First-principles data

monoclinic HfO₂ [P2₁/c, monoclinic], Ta_Hf–Hᵢ complex, charge -1, spin 1/2, about C1 symmetry, nucleus: Hf with 7 O at 2.07 to 2.25 Å, 3.49 Å from the atom with the most spin by HSE06 (remark: hardly checked against measurements for such a metal; the isotropic part lacks core polarization) → ¹⁷⁷Hf Fermi contact hyperfine interaction 8.63 MHz, dipolar ¹⁷⁷Hf hyperfine coupling constant T (A∥ = a_iso + 2T) 0.22 MHz